Computed values

| Compound | System | Theory | Remark | Result |
|---|---|---|---|---|
| bare (-111) surface of monoclinic HfO2 | surface Hf atom (bonded to 6 O, and to Co of the adsorbate; 1.1 Å below the adsorbate-free surface's top heavy atom) beside intact adsorbed CoCp(CO)2, coverage 0.76 per nm² | r2SCAN ΔSCF on r2SCAN+rVV10 geometries | its lab check passed, but had no case like this; less sure, as electrons probably drifted into a level that the hole pulls down; less sure for a transition metal in a compound | Hf 4f7/2 BE shift from the substrate signal 0.00 eV; final-state contribution to the Hf 4f7/2 core-level shift relative to the substrate peak -0.09 eV |
| hydroxylated anatase TiO2(001), with 4.7 terminal OH per nm² | Hf atom (bonded to 4 Br, and to 4 O of the surface) of intact adsorbed HfBr4, coverage 0.78 per nm² | PBEsol ΔSCF on r2SCAN+rVV10 geometries | not checked against measurements; the real surface's full reconstruction is left out; less sure for a transition metal in a compound | Hf 4f7/2 core-level shift with respect to Hf bound to 4 Br atoms in gaseous HfBr4 -1.57 eV |